Calculated properties

- orthorhombic InZr4N2 [Cmcm], interstitial S atom (S_i): r²SCAN partial atomic volume of a single added S atom 19.6 Å^3, change in total magnetic moment of the cell on adding one S atom 0.00 μ_B